Simulation summary

When interstitial F at the Σ3 (111)[1-10] symmetric tilt grain boundary in RhAl with the CsCl structure (solute concentration at the boundary of 1 atom/0.61 nm²) is calculated with PBEsol (remark: not checked against measurements), the energy of the solute at its most stable segregation site minus that at an interstitial site in bulk RhAl is -2.04 eV.